{"formula": "gaseous NiCpF", "xc": "ωB97X-D3(BJ)", "total dipole moment [D]": 3.84}